| crystal | space group | case | theory | remark | result |
|---|---|---|---|---|---|
| As2Bi3La6Sb | P-1, triclinic | phosphorus on the bismuth site (P_Bi) (site 2 of 2), 1 in 9 | vdW-DF2 | doubtful: it includes the strain energy of another functional's geometry | ΔE_sub -0.9 eV |
| CN2Pb | Pnma, orthorhombic | - | hybrid DFT (HSE06) | - | calculated direct band gap 2.894 eV |
| Pd4Yb3 | R-3, rhombohedral | - | DFT (PBEsol) | - | cell length a 12.89 Å; lattice parameter c 5.666 Å |
| Br4Cl2NiRb2 | I4/mmm, tetragonal | platinum on the nickel site (Pt_Ni), 1 in 4 | hybrid DFT (HSE06) | - | calculated largest gap near E_F 0.897 eV; calculated energy gap between occupied and unoccupied states 0.897 eV |